Simulation summary

Calculations on monoclinic (P21/c) ZrO2 with Be on 3.12% of the cation sites and compensating vacancies on 1.56% of the O sites (stress-free, one quasi-random Zr31BeO63 cell) with HSE06 (remark: not checked against measurements) yield a shortest edge of the pseudocubic cell of 5.139 Å, a middle edge of the pseudocubic cell of 5.192 Å and a longest edge of the pseudocubic cell of 5.323 Å.

With r²SCAN, we obtain for antipolar orthorhombic Pbca ZrO2 with a titanium cation fraction of 6.25% (clamped to the polar phase's (111) plane at 0% biaxial strain, in its own lowest orientation, one quasi-random Zr30Ti2O64 cell) (remark: not checked against measurements) a shortest edge of the pseudocubic cell of 5.033 Å, a middle edge of the pseudocubic cell of 5.086 Å and a longest edge of the pseudocubic cell of 5.266 Å.

With r²SCAN, we obtain for Sc-doped m-ZrO2 (P21/c), 6.25 cat% Sc, with 1.56% compensating O vacancies (clamped to the polar phase's (111) plane at 0% biaxial strain, in its own lowest orientation, one quasi-random Zr30Sc2O63 cell) (remark: not checked against measurements; the monoclinic phase is strongly distorted) a shortest edge of the pseudocubic cell of 5.104 Å, a middle edge of the pseudocubic cell of 5.202 Å and a longest edge of the pseudocubic cell of 5.418 Å.

Calculations on tetragonal (P42/nmc) HfO2 with Nd on 6.25% of the cation sites and compensating vacancies on 1.56% of the O sites (clamped to the polar phase's (111) plane at +2% biaxial strain, in its own lowest orientation, one quasi-random Hf30Nd2O63 cell) with LDA (remark: not checked against measurements; the tetragonal cell is distorted, and is tetragonal only on average) yield a shortest edge of the pseudocubic cell of 5.066 Å, a middle edge of the pseudocubic cell of 5.110 Å and a longest edge of the pseudocubic cell of 5.128 Å.